Simulation summary

According to PET-OMAD-S (machine-learned potential), AlB4N3P2 (R3m) has a G_VRH of 138.8 GPa, an aggregate Young's modulus Y (VRH) of 342.4 GPa, a C11 of 371.5 GPa, a C12 of 144.5 GPa, a C13 of 88.00 GPa and a C33 of 551.4 GPa. At the PET-OMAD-S (machine-learned potential) level, 1T-platinum ditelluride shows a G_VRH of 23.68 GPa, an aggregate Young's modulus Y (VRH) of 63.09 GPa, a C11 of 149.9 GPa, a C12 of 54.09 GPa, a C13 of 51.47 GPa and a C33 of 51.52 GPa. At the PET-OMAD-S (machine-learned potential) level, Sc2YN3 (P-3m1) shows a G_VRH of 146.2 GPa, an aggregate Young's modulus Y (VRH) of 347.9 GPa, a C11 of 379.1 GPa, a C12 of 94.59 GPa, a C13 of 86.62 GPa and a C33 of 388.7 GPa. According to PBEsol, RbK2InCl4 (P2/m) has a G_VRH of 8.60 GPa, an aggregate Young's modulus Y (VRH) of 22.45 GPa, a ν (Hill average) of 0.304, an aggregate compressional wave velocity VP of 3.334 km/s and a transverse elastic wave velocity in the polycrystal of 1.768 km/s.